crystal & symmetry & case & method & remark & result \\
\hline
Ca2ScBiO6 & R-3 & - & optPBE-vdW & - & heat of formation -2.66 eV atom⁻¹ \\
ordered Sn0.5Ge1.5O3 & R3 & at p = 0.5 GPa & SCAN0 & - & calculated smallest direct gap 5.251 eV \\
SrHfF6 & Fm-3m & relaxed from Fm-3m & r2SCAN & - & lowest zone-center optical phonon frequency (negative if imaginary) 20.78 cm⁻¹; orientationally averaged electronic relative permittivity εr,∞ 1.820; static refractive index n(0) averaged over directions 1.349; extraordinary minus ordinary refractive index 0.000 \\
SrPdO3 & C2/m & - & PBEsol & - & lowest zone-center optical phonon frequency (negative if imaginary) 70.11 cm⁻¹; orientationally averaged electronic relative permittivity εr,∞ 5.907; static refractive index n(0) averaged over directions 2.430 \\
SO3 & P21/c & - & r2SCAN+D3(BJ) & - & lowest zone-center optical phonon frequency (negative if imaginary) 47.49 cm⁻¹ \\
ordered AgIn0.5Ga0.5Te2 & I-4 & at p = 4 GPa & HSE06 & - & volumetric strain -7.521 % \\
Ru5Ni & P4/mmm & - & HSE06 & - & lowest zone-center optical phonon frequency (negative if imaginary) 113.7 cm⁻¹ \\
BeAg2GeSe4 & I-42m & - & PET-OMat-S (machine-learned potential) & - & cell volume per atom 23.7 Å³/atom \\
Y2C (diyttrium carbide) & P-3m1 & - & r2SCAN-L & - & heat of formation -0.41 eV atom⁻¹ \\
YGaSe3 & P3m1 & same cell size and shape as YInSe3 & HSE06+D3(BJ) & - & calculated smallest direct gap 0.778 eV \\
Fr2NbSeCl5 & I4mm & uniaxially strained by +3% along [001] & PBEsol & - & lowest zone-center optical phonon frequency (negative if imaginary) 31.42 cm⁻¹; orientationally averaged electronic relative permittivity εr,∞ 3.567; static refractive index n(0) averaged over directions 1.889; extraordinary minus ordinary refractive index 0.085 \\
ordered Ba0.5Sr0.5InO3 & Fm-3m & - & RPA@r2SCAN & doubtful: the cell and its end members may not have kept one structure & mixing energy relative to BaInO3 and SrInO3 in the Pm-3m structure -7.970 meV per atom \\